First-principles data

Pd$_{3}$Cd$_{3}$Sb$_{2}$ (space group Pm, #6) (ε$_{biax}$ = +3% in the (010) plane, all other strains zero) was studied in DFT (LDA), where its calculated band-gap energy equals 0.0 eV.
Within DFT-PBE, SnGe$_{3}$Si$_{2}$N$_{8}$ (space group Pm, #6) (+0.75% [100] uniaxial strain) (remark: doubtful: the result may have an error that comes from the set-up or the analysis) is found to have a longest N–neighbour distance in the first coordination sphere of 2.013 Å.